Calculated properties

## unsupported 6-cation-layer (001) slab cleaved from ferroelectric o-Hf₀.₅Zr₀.₅O₂ (Pca21), polar axis c, Hf and Zr in alternate planes, at -3% biaxial strain, bare, faces named by its polarization as cut
one-shot HSE06 on r2SCAN+rVV10 orbitals and geometries results
remark: not checked against measurements; the film left that phase as it relaxed, and what it became depends on the search
surface excess energy per unit area, averaged over both sides and referenced to the equally strained crystal: 1.306 J/m^2
total energy referenced to the zero-strain bulk monoclinic phase (space group P21/c): 498.8 meV per cation